{"formula": "elemental silicon", "case": "Nb interstitial (Nb_i), charge +2, spin 3/2, about Td symmetry, nucleus: Si with 4 Si at 2.35 to 2.44 Å and 1 Nb at 2.79 Å, 2.79 Å from the atom with the most spin, mean of 6 alike", "xc": "HSE06", "remark": "sensitive to the k-mesh; the isotropic part lacks core polarization", "isotropic ²⁹Si hyperfine parameter A_iso [MHz]": -1.67, "²⁹Si anisotropic hyperfine parameter b (with A∥ = a + 2b) [MHz]": -4.76}